EuV2O6 (space group C2/m, No. 12)
functional: r2SCAN
C44: 65.8 GPa
C55: 44.9 GPa
C66: 21.5 GPa
C15: -26.7 GPa
C25: 0.4 GPa
C35: -27.5 GPa

Y3RuGa3 (space group C2/m)
functional: r2SCAN
C11: 106 GPa
C12: 78.9 GPa
C13: 47.7 GPa
C22: 113 GPa
C23: 57.9 GPa
C33: 148 GPa

Nb2VRh (space group Ama2, No. 40)
functional: r2SCAN
C11: 408 GPa
C12: 120 GPa
C13: 123 GPa
C22: 336 GPa
C23: 190 GPa
C33: 337 GPa

C16H8S3 (space group Pmn2_1, No. 31)
functional: r²SCAN+rVV10
C11: 49.6 GPa
C12: 10.2 GPa
C13: 6.6 GPa
C22: 19.1 GPa
C23: 7.6 GPa
C33: 18.1 GPa

C14H12MnN2O4S (space group P-1, No. 2)
functional: r²SCAN+rVV10
C11: 20.6 GPa
C12: 14.7 GPa
C13: 8.8 GPa
C22: 29.9 GPa
C23: 10.7 GPa
C33: 45.3 GPa

CsEuBi (space group P4/nmm)
functional: r²SCAN+rVV10
C11: 29.1 GPa
C12: 6.4 GPa
C13: 12.2 GPa
C33: 26.8 GPa
C44: 3.9 GPa
C66: 11.9 GPa

Mg3Ti9O20 (space group P1, No. 1)
functional: r²SCAN+U
C11: 279 GPa
C12: 174 GPa
C13: 104 GPa
C22: 276 GPa
C23: 101 GPa
C33: 277 GPa

Y5Pd2In4 (space group Pbam, No. 55)
functional: r2SCAN
C11: 114 GPa
C12: 46.5 GPa
C13: 54.7 GPa
C22: 133 GPa
C23: 52.9 GPa
C33: 97.3 GPa

Rb2Nb3O5Cl7 (space group C2/c, No. 15)
functional: r2SCAN
C11: 36.9 GPa
C12: 14.9 GPa
C13: 14.8 GPa
C22: 105 GPa
C23: 40.6 GPa
C33: 71.5 GPa

BaMgPd2 (space group R-3m)
functional: r2SCAN
C11: 83.1 GPa
C12: 28.4 GPa
C13: 23.5 GPa
C33: 74.8 GPa
C44: 14.9 GPa
C14: -1.9 GPa

Sr10Si10O (space group Immm, No. 71)
functional: r2SCAN
C44: 31.4 GPa
C55: 33.5 GPa
C66: 39.6 GPa

Y6SiSe5 (space group C2/m, No. 12)
functional: r2SCAN
C11: 136 GPa
C12: 41.7 GPa
C13: 56.1 GPa
C22: 135 GPa
C23: 57.1 GPa
C33: 119 GPa

BaHfWN4 (space group P21/m)
functional: r2SCAN
C11: 204 GPa
C12: 32.0 GPa
C13: 50.4 GPa
C22: 125 GPa
C23: 38.2 GPa
C33: 171 GPa

Sr2Zn3Ge (space group Pmm2, No. 25)
functional: r2SCAN
C44: 22.5 GPa
C55: 32.2 GPa
C66: 27.3 GPa

Ca(O2)2 (space group P2/m, No. 10)
functional: r²SCAN+rVV10
C11: 166 GPa
C12: 47.9 GPa
C13: 12.9 GPa
C22: 149 GPa
C23: 7.8 GPa
C33: 31.2 GPa

Y3Mg2Ag (space group P4/mmm, No. 123)
functional: r2SCAN
C11: 75.1 GPa
C12: 41.0 GPa
C13: 40.4 GPa
C33: 62.2 GPa
C44: 37.0 GPa
C66: 39.1 GPa

Ti3Co2Cu (space group P4/mmm, No. 123)
functional: r2SCAN
C11: 231 GPa
C12: 100 GPa
C13: 117 GPa
C33: 221 GPa
C44: 86.4 GPa
C66: 89.6 GPa

ZnIn2TiO6 (space group R3)
functional: r2SCAN
C11: 269 GPa
C12: 128 GPa
C13: 62.5 GPa
C33: 168 GPa
C44: 45.4 GPa
C14: 21.5 GPa

CaYCuTe2Se (space group Cmcm, No. 63)
functional: r²SCAN+rVV10
C44: 16.8 GPa
C55: 25.4 GPa
C66: 38.8 GPa

Ba8Rh3Se (space group R-3m, No. 166)
functional: r²SCAN+rVV10
C11: 33.8 GPa
C12: 12.4 GPa
C13: 7.9 GPa
C33: 12.0 GPa
C44: 4.9 GPa
C14: 1.5 GPa

TiNbZnSn (space group Pmmm, No. 47)
functional: r2SCAN
C44: 95.4 GPa
C55: 101 GPa
C66: 101 GPa

Ba2YFe3O8 (space group P4/mmm, No. 123)
functional: r²SCAN+U
C11: 254 GPa
C12: 157 GPa
C13: 83.7 GPa
C33: 186 GPa
C44: 69.6 GPa
C66: 135 GPa

BaRh3Ga2 (space group P6/mmm, No. 191)
functional: r2SCAN
C11: 195 GPa
C12: 62.8 GPa
C13: 105 GPa
C33: 217 GPa
C44: 67.1 GPa

9R Na
functional: r2SCAN
C11: 11.7 GPa
C12: 7.5 GPa
C13: 3.6 GPa
C33: 15.9 GPa
C44: 2.7 GPa
C14: 0.8 GPa

Sc4BiPSe2 (space group P2/m, No. 10)
functional: r2SCAN
C44: 62.6 GPa
C55: 58.3 GPa
C66: 53.5 GPa
C15: -13.2 GPa
C25: 14.3 GPa
C35: 2.3 GPa

Y6AgS5 (space group C2/m, No. 12)
functional: r2SCAN
C46: 22.9 GPa

BaPd3In (space group Imma, No. 74)
functional: r2SCAN
C44: 21.5 GPa
C55: 40.7 GPa
C66: 26.8 GPa

CaSn3Se4 (space group Pm, No. 6)
functional: r²SCAN+rVV10
C44: 12.2 GPa
C55: 11.3 GPa
C66: 47.3 GPa
C15: -1.9 GPa
C25: -2.6 GPa
C35: -7.0 GPa

BaGd2Si3O10 (space group P2_1/m, No. 11)
functional: r2SCAN
C11: 140 GPa
C12: 68.0 GPa
C13: 68.0 GPa
C22: 117 GPa
C23: 53.3 GPa
C33: 218 GPa

PdH (space group Fm-3m)
functional: r2SCAN
C11: 211 GPa
C12: 176 GPa
C44: 63.7 GPa

SrAg6Al6 (space group Immm, No. 71)
functional: r2SCAN
C44: 32.5 GPa
C55: 32.0 GPa
C66: 33.2 GPa

Mg2PdSn2 (space group I4_1/amd, No. 141)
functional: r2SCAN
C11: 89.3 GPa
C12: 66.1 GPa
C13: 61.8 GPa
C33: 84.9 GPa
C44: 49.9 GPa
C66: 24.9 GPa